Simulation summary

[MACE-MPA-0 (machine-learned potential)] La2Co2GeSi [P4mm]: lowest optical phonon at the zone centre (negative if imaginary) = 82.69 cm⁻¹
[HSE06] Be2CdSTe2 [C222]: computed smallest direct gap = 1.177 eV, hole mass (harmonic mean over directions) = 0.306 m_e
[HSE06] HgPb3Se3Te [R3m], P = 4 GPa: computed smallest direct gap = 0.525 eV
[HSE06] ZrPdGa [P-6m2] (remark: doubtful): density of states within about 0.2 eV of the Fermi level = 0.528 states/eV per atom
[HSE06] Mg2NiSc2 [I4/mmm], (001)-plane biaxial strain: -2%: density of states within about 0.2 eV of the Fermi level = 0.424 states/eV per atom
[PBEsol] Ag2AlInPt2Ti2 [P-4m2]: elastic constant C33 = 174.5 GPa, elastic constant C44 = 76.26 GPa, Poisson's ratio (Hill average) = 0.392, longitudinal speed of sound in a polycrystal = 4.392 km/s, transverse speed of sound in a polycrystal = 1.855 km/s, elastic Debye temperature = 247.3 K
[PBEsol] Cl6CsV [R-3]: bulk modulus = 11 GPa
[r2SCAN] CaNPdSi [P4/nmm] (remark: doubtful: the k-mesh, or the interpolation on it, may be too coarse): density of states within about 0.2 eV of the Fermi level = 0.151 states/eV per atom